DFT results

Ag₃Br₇Hf [Cm] | DFT-PBEsol (remark: doubtful) | me* 0.38 mₑ
Br₄C [I-42m] | HISS+SOC | me* 1.30 mₑ